First-principles data

We ran LDA on a neutral vacancy on the hafnium sublattice (VHf) (next to 2 C and 4 N) in Hf5CN4 (I4/m) (supercell size: 30 atoms) and found that its DOS within ~0.4 eV of EF is 0.223 states/eV per atom.